Calculated properties

cubic Hf<sub>4</sub>Rh<sub>5</sub>Sn<sub>4</sub> (P-43m, No. 215)
functional: r²SCAN
magnetization M: 0.07 μB/atom

LiCuS (Ibam)
functional: r²SCAN+rVV10
magnetization M: 0.00 μB/atom

orthorhombic Pt<sub>4</sub>CuAl<sub>3</sub> (Pbam, No. 55)
functional: GGA-PBE
magnetization M: 0.00 μB/atom

CsAuSe (Cmcm)
functional: GGA-PBE
magnetization M: 0.00 μB/atom

tetragonal CaNi<sub>2</sub>Ga<sub>2</sub> (I4/mmm, No. 139)
functional: LDA
magnetization M: 0.00 μB/atom

tetragonal LiPd<sub>2</sub>ScTe<sub>2</sub> (P-4m2, No. 115)
functional: r²SCAN
magnetization M: 0.00 μB/atom

triclinic Fe<sub>3</sub>Cr<sub>7</sub>O<sub>16</sub> (P1, No. 1)
functional: r²SCAN+U
magnetization M: 0.15 μB/atom

orthorhombic lead dibromide (Pbcn, No. 60)
functional: HSEsol
magnetization M: 0.00 μB/atom

pyrochlore PbIrO<sub>3</sub>
functional: GGA-PBE
magnetization M: 0.00 μB/atom

tetragonal SrCa<sub>2</sub>H<sub>4</sub>Te (P4mm, No. 99)
functional: r²SCAN
magnetization M: 0.00 μB/atom

hexagonal MoAlB<sub>4</sub> (P6/mmm, No. 191)
functional: r²SCAN
magnetization M: 0.00 μB/atom

orthorhombic RbReN<sub>2</sub> (Cmce, No. 64)
functional: r²SCAN
magnetization M: 0.00 μB/atom

MgZrF6 (Fm-3m)
functional: GGA-PBEsol
magnetization M: 0.00 μB/atom

rhombohedral CoMn<sub>2</sub>NbO<sub>6</sub> (R3, No. 146)
functional: r²SCAN
magnetization M: 0.60 μB/atom

hexagonal NaNbO<sub>2</sub> (P6<sub>3</sub>/mmc, No. 194)
functional: r²SCAN+rVV10
magnetization M: 0.00 μB/atom

monoclinic Ca<sub>2</sub>Rh<sub>2</sub>In (C2/c, No. 15)
functional: r²SCAN
magnetization M: 0.00 μB/atom

tetragonal LuZrAs (I4/mmm, No. 139)
functional: r²SCAN
magnetization M: 0.00 μB/atom

orthorhombic Ba<sub>5</sub>Hf<sub>4</sub>Zr<sub>2</sub>O<sub>17</sub> (Cmmm, No. 65)
functional: HSE
magnetization M: 0.00 μB/atom

IrO2F2 (I41md)
functional: r²SCAN
magnetization M: 0.00 μB/atom

tetragonal Yb<sub>2</sub>AlSi<sub>2</sub> (P4/mbm, No. 127)
functional: r²SCAN
magnetization M: 0.00 μB/atom

tetragonal CeMo<sub>2</sub>Si<sub>2</sub>C (P4/mmm, No. 123)
functional: r²SCAN
magnetization M: 0.00 μB/atom

monoclinic K<sub>3</sub>OsN<sub>3</sub> (C2/c, No. 15)
functional: r²SCAN+rVV10
magnetization M: 0.00 μB/atom

spinel Cu2GeO4 (I41/amd)
functional: GGA-PBEsol
magnetization M: 0.00 μB/atom

tetragonal ScSeF (I4/m, No. 87)
functional: r²SCAN
magnetization M: 0.00 μB/atom